Ge(100)-(2×1), with one H on each dimer atom, recoil ejection of H from the surface, kick along the outward normal to the H atom, which has 1 H-Ge bond to the surface and is outermost, 1.28 nm² cell at 0 K, one trajectory after a recoil of 3.311 eV by r²SCAN molecular dynamics → spin moment inside the atomic spheres of the hydrogen at 2.26 fs 0.00 μ_B, spin moment inside the atomic spheres of the hydrogen at 5.24 fs 0.00 μ_B, spin moment inside the atomic spheres of the hydrogen at 9.65 fs 0.32 μ_B, spin moment inside the atomic spheres of the hydrogen at 15.81 fs 0.36 μ_B